crystal, symmetry, system, method, remark, result
anatase TiO2, "I41/amd, tetragonal", "Ge incorporated on the Ti sublattice, charge +1, spin 1/2, about Cs symmetry, nucleus: Ti with 6 O at 1.87 to 2.30 Å, 2.3 Å from the atom with the most spin", r2SCAN on HSE06 geometries, in a test radical the isotropic part was over 25% off the all-electron value, "⁴⁷Ti isotropic hyperfine coupling constant 2.14 MHz; axial component of the ⁴⁷Ti hyperfine tensor, (A∥ − a_iso)/2 0.08 MHz"
4H-SiC, "P63mc, hexagonal", "Ti incorporated on the Si sublattice, 4H polytype, charge -1, spin 1/2, on the quasi-cubic site of Si, about C1 symmetry, nucleus: Ti with 4 C at 2.02 to 2.12 Å, part of the defect and with the most spin", r2SCAN on HSE06 geometries, "transition-metal guests' couplings missed their lab check; not fully relaxed; sensitive to the k-mesh; much of the isotropic part may be the PAW potential's error; the orbital term is left out, and may be large; in a test radical the isotropic part was over 25% off the all-electron value", ⁴⁷Ti isotropic hyperfine coupling constant 11.1 MHz
tetragonal SrTiO3, -, "oxygen–titanium divacancy (V_O–V_Ti), charge -1, spin 1/2, on the O site with 4 Sr and 2 Ti at a mean 2.49 Å, about C1 symmetry, nucleus: Ti with 6 O at 1.85 to 2.08 Å, 3.94 Å from the atom with the most spin", r2SCAN on HSE06 geometries, this charge is never the stable one; some of the distortion may be the host's own; in a test radical the isotropic part was over 25% off the all-electron value, "⁴⁷Ti isotropic hyperfine coupling constant 1.45 MHz; axial component of the ⁴⁷Ti hyperfine tensor, (A∥ − a_iso)/2 -0.12 MHz"
β-Si3N4, -, "Ti–H complex (Ti_Si–H_i), charge -2, spin 1/2, about Cs symmetry, nucleus: Ti with 1 H at 1.78 Å and 4 N at 1.93 to 2.07 Å, part of the defect and with the most spin", HSE06, "transition-metal guests' couplings missed their lab check; much of the isotropic part may be the PAW potential's error; the orbital term is left out, and may be large", ⁴⁷Ti isotropic hyperfine coupling constant 39.2 MHz